Crystal; Symmetry; System; Method; Remark; Distance between Cr and its closest neighboring atom at the core, charge 0 [angstrom]; Löwdin atomic charge of Cr at the dislocation core (defect charge state 0) [e]; Hirshfeld moment on the Cr atom at the dislocation core (q = 0) [μB]; Separation between the most favourable binding site and the centre of the dislocation core in charge state 0 [angstrom]; ΔV/V (Voronoi) of its most favorable site in the clean core (q = 0) [%]
GaAs; F4̄3m, cubic; Cr on Ga's site at the Ga core of the Lomer edge dislocation, Burgers vector 1/2⟨110⟩, line along ⟨110⟩, glide plane (001), core structure: 5/7 ring, one defect per 16.0 Å of line; DFT-r2SCAN; the crystal between the cell's cores is strongly sheared; 2.44; 0.90; 3.24; 5.0; 1.5